First-principles data

With PBE0-D4//rev-vdW-DF2, we obtain for gaseous Pb2Br4 in the saturated vapor over solid PbBr2 (chain structure, space group Pnma, 4 formula units per primitive cell) (remark: the same calculation in rev-vdW-DF2 missed its lab check on differences between like compounds; melting and decomposition are ignored; the crystal's vibrations may need more k-points) a mole fraction at the temperature giving a vapor pressure of 1 Torr of 0.015.

With r2SCAN-D4//rev-vdW-DF2, we obtain for gaseous Ti2(C6H15NSi)2(NMe2)4 in the saturated vapor over solid Ti2(C6H15NSi)2(NMe2)4 (C6H15NSi has SMILES CC[Si]([N-2])(CC)CC) (molecular crystal, space group P21/c, 2 formula units per primitive cell) (remark: the same calculation in rev-vdW-DF2 missed its lab check on differences between like compounds; melting and decomposition are ignored; this method overstates metal-organics' vapor pressures, on average over tenfold) a mole fraction at the temperature giving a vapor pressure of 1 Torr of 1.

With rev-vdW-DF2, we obtain for gaseous RhF5 in the saturated vapor over solid Rh4F20 (molecular solid, P21/c, 2 f.u. per primitive cell) (remark: this method missed its lab check on differences between like compounds; melting and decomposition are ignored; the crystal's vibrations may need more k-points; a free molecule has an imaginary mode; a free molecule's electronic state is unsure; this functional's sublimation energies depend on the pseudopotentials) a mole fraction at the temperature giving a vapor pressure of 1 Torr of 8.8e-08.

Calculations on gaseous Al2(C4H7O3)2(Me)4 in the saturated vapor over solid Al2(C4H7O3)2(Me)4 (C4H7O3 has SMILES COC(=O)C(C)[O-]) (molecular crystal, P21/c symmetry, primitive-cell Z = 2, hypothetical structure with the Ga analogue as template) with r2SCAN+rVV10//rev-vdW-DF2 (remark: the same calculation in rev-vdW-DF2 missed its lab check on differences between like compounds; melting and decomposition are ignored) yield a mole fraction at the temperature giving a vapor pressure of 1 Torr of 0.95.

Calculations on gaseous NbCl5 in the saturated vapor over solid Nb2Cl10 (molecular solid, P21/c, 2 f.u. per primitive cell) with rev-vdW-DF2 (remark: this method missed its lab check on differences between like compounds; melting and decomposition are ignored; this functional's sublimation energies depend on the pseudopotentials) yield a mole fraction at the temperature giving a vapor pressure of 1 Torr of 1.

Calculations on gaseous Cu2(iPr-guan)2 in the saturated vapor over solid Cu2(iPr-guan)2 (crystal of discrete molecules, C2221, 2 f.u. per primitive cell) with rev-vdW-DF2 (remark: this method missed its lab check on differences between like compounds; melting and decomposition are ignored; this method overstates metal-organics' vapor pressures, on average over tenfold; this functional's sublimation energies depend on the pseudopotentials) yield a mole fraction at the temperature giving a vapor pressure of 1 Torr of 1.

With PBE0-D4//rev-vdW-DF2, we obtain for gaseous Al2(NHtBu)2Cl4 in the saturated vapor over solid Al2(NHtBu)2Cl4 (molecular crystal, P21/c symmetry, primitive-cell Z = 2, hypothetical structure with the Ga analogue as template) (remark: the same calculation in rev-vdW-DF2 missed its lab check on differences between like compounds; melting and decomposition are ignored; this method overstates metal-organics' vapor pressures, on average over tenfold; a very soft mode may overstate the entropy and pressure) a mole fraction at the temperature giving a vapor pressure of 1 Torr of 1.

Calculations on gaseous GaC12H25N2 in the saturated vapor over solid Ga2(C8H15N2)2(Et)4 (C8H15N2 has SMILES CCC(C)N=C1CCC[N-]1) (molecular crystal, P21/c symmetry, primitive-cell Z = 2, hypothetical structure with the Al analogue as template) with r2SCAN-D4//rev-vdW-DF2 (remark: the same calculation in rev-vdW-DF2 missed its lab check on differences between like compounds; melting and decomposition are ignored; this method overstates metal-organics' vapor pressures, on average over tenfold) yield a mole fraction at the temperature giving a vapor pressure of 1 Torr of 1.

With PBE0-D4//rev-vdW-DF2, we obtain for gaseous Mo2O2Cl8 in the saturated vapor over solid Mo2O2Cl8 (molecular crystal, space group P-1, 1 formula unit per primitive cell) (remark: the same calculation in rev-vdW-DF2 missed its lab check on differences between like compounds; melting and decomposition are ignored) a mole fraction at the temperature giving a vapor pressure of 1 Torr of 1.2e-06.

Calculations on gaseous Zr2(C8H13O3)2(OiPr)6 in the saturated vapor over solid Zr2(C8H13O3)2(OiPr)6 (C8H13O3 has SMILES CC([O-])=CC(=O)OC(C)(C)C) (molecular solid, P-1, 2 f.u. per primitive cell) with PBE0-D4//rev-vdW-DF2 (remark: the same calculation in rev-vdW-DF2 missed its lab check on differences between like compounds; melting and decomposition are ignored; this method overstates metal-organics' vapor pressures, on average over tenfold; a very soft mode may overstate the entropy and pressure) yield a mole fraction at the temperature giving a vapor pressure of 1 Torr of 0.60.